Simulation summary

* InEt3 adsorbed on α-cristobalite SiO2(101) with 4.9 single silanols per nm², coverage 0.61 per nm², intact: rev-vdW-DF2//r2SCAN+rVV10 (remark: the same calculation in r2SCAN+rVV10 missed its lab check) adsorption energy (negative if bound) -0.86 eV
* IrAl (space group Pm-3m), free-standing 1.06 nm thick (110) film, 5 atomic layers, with 7.9 N atoms/nm² adsorbed in an ordered layer on the top face, 300 K, current along [1-10]: PBEsol on rescaled r2SCAN geometries (remark: not checked against measurements) Sharvin conductance per unit width 5.85 G₀/nm, ballistic conductance normalised to cross-sectional area 0.428 ×10¹⁵ S/m², Sharvin conductance per unit area relative to the bulk value 1.34, relative conductivity σ/σ<sub>bulk</sub> (constant-τ approximation, same τ for both) 0.943, G<sub>bal</sub>/G<sub>bal</sub>,clean along the same crystal direction 0.782
* aqueous cleavage of the Si-O bond of Si(CH2NH2)(OH)2-OSiH3 (a cluster model of a low-k film or a silane's monolayer) by HF with H3O⁺, 3 additional explicit water molecules, 1 M preassociated etchant, associative pathway: B3LYP-D4/C-PCM (remark: this method missed its lab check) rise in G at 25 °C evaluated between the same two points as the ωB97M-V barrier 41.6 kJ/mol
* N<sub>2</sub>O-based thermal ALD of ruthenium from [Ru(η⁶-p-cymene)(η⁴-1,3-cyclohexadiene)] on Ru(0001), doses: 10 Pa for 2 s then 100 Pa for 10 s, with 5 s purges, chd: 1,3-cyclohexadiene, cymene: p-cymene: a mean-field microkinetic model on rev-vdW-DF2 (worse than guessing on published processes) (remark: this model missed its lab check; the model has no sink for the precursor's carbon, so any that stays limits growth; self-limited growth) net growth per cycle of ruthenium at a deposition temperature of 400 °C 1.6 atoms/nm²
* monoclinic (P21/c) ZrO2 with Y on 3.12% of the cation sites and Nb on 3.12% of the cation sites, stress-free, one quasi-random Zr30YNbO64 cell: r2SCAN+rVV10 (remark: not checked against measurements) ε<sub>∞</sub> (mean) 4.92
* C<sub>2</sub>H<sub>4</sub> on hydroxyl-covered rutile SnO<sub>2</sub> (110) with μ1-OH and bridging OH densities of 4.7 and 4.7 nm⁻², respectively, associative (non-dissociative) adsorption at 0.78 nm⁻²: RPBE-D3//r2SCAN+rVV10 (remark: not checked against measurements; depends on the slab's thickness) adsorption energy (negative if bound) -0.28 eV
* N-for-O substitution in amorphous In-Ga oxide with 1 In to every 2 Ga, O site originally coordinated by Ga (1.83 Å) and two In (2.06 and 2.15 Å): HISS (remark: a learned potential made the glass; not checked against measurements, and a related check on crystals missed; one site in one model) trap depth E<sub>c</sub> − E<sub>t</sub> (+1/-1) 1.38 eV, trap level E<sub>t</sub> − E<sub>v</sub> (+1/-1) 2.49 eV
* InGaZnO<sub>4</sub> (amorphous, quench rate = 270 K/ps), Ga atom (bonded to 4 O; 2.49 Å from the defect) at interstitial H (charge -1; as a hydroxyl; nearest metals Ga at 2.5 Å, Zn at 2.6 Å, Ga at 2.6 Å, In at 2.8 Å and Ga at 3.0 Å): r²SCAN (remark: not checked against measurements; a learned potential made the glass; metals trap two of the electrons, and in HSE06 such forms are almost never as stable as charge +1; includes a lasting rearrangement of the glass; without the cell's charged background, about 0.2 eV higher per unit of positive charge; with the core hole its sign may differ) initial-state Ga 1s core-level shift (CLS) from the mean Ga binding energy in the defect-free film 0.50 eV, ΔE<sub>B</sub>(Ga 1s, initial state) with respect to the same site in the defect-free cell 0.45 eV
* clean Ge(100)-p(2×2) with buckled dimers, O atom (in ClMoO2; bonded to Mo, and to Ge of the surface) of the adsorbed product of the step MoO2Cl2 → MoO2Cl* + Cl*, adsorbed at a surface density of 0.78 × 10¹⁴ per cm²: r2SCAN ΔSCF on r2SCAN+rVV10 geometries (remark: not checked against measurements; the product may have lower forms) O 1s initial-state shift vs. Mo-bound O in MoO<sub>2</sub>Cl<sub>2</sub>(g) -0.78 eV
* MFM capacitor at 0 V (ferroelectric: tetragonal P4mm PbTiO<sub>3</sub> (001), both electrodes: Al (001)), 17 cation planes thick, ending in PbO, fcc Al strained to fit the film, abrupt single-domain model: TASK on r2SCAN+rVV10 geometries (remark: not checked against measurements; sensitive to the k-mesh; a band edge is near the Fermi level in r2SCAN+rVV10, so carriers may spill into the film) normal component of the electric field within the film (negative if directed against the polarisation) -1.5 MV/cm
* ZnO (wurtzite), Mg content 33.3% of cation sites, (0001) film, -3% epitaxial strain, one Zn<sub>32</sub>Mg<sub>16</sub>O<sub>48</sub> SQS supercell, single-domain state: GGA-PBEsol (remark: the same calculation in r2SCAN+rVV10 missed its lab check) clamped-film piezoelectric coefficient d<sub>33</sub>,f along the film normal 3.87 pm/V
* cubic scandium(III) oxide, F at an interstitial site, lowest-energy structure on the migration pathway: HSE (remark: not checked against measurements) minimum eigenvalue of the elastic dipole tensor P(q = -1), electron chemical potential at the VBM (positive for a defect that expands the host) 5.3 eV, P<sub>2</sub> (principal elastic dipole components ordered P<sub>1</sub> ≤ P<sub>2</sub> ≤ P<sub>3</sub>, positive = expansive), q = -1, E<sub>F</sub> = E<sub>VBM</sub> 8.9 eV, P<sub>1</sub> in the -1 charge state for E<sub>F</sub> = E<sub>v</sub> (elastic dipole principal values ordered P<sub>1</sub> ≥ P<sub>2</sub> ≥ P<sub>3</sub>, positive for dilatation of the crystal) 8.9 eV